First-principles data

r2SCAN+U predicts that magnesium orthovanadate (Mg₃V₂O₈) in I-4 has a shear modulus of 52 GPa and a tensile modulus of 136 GPa. HSE predicts that CaPtTeO6 in P312 has a calculated E_g of 4.10 eV.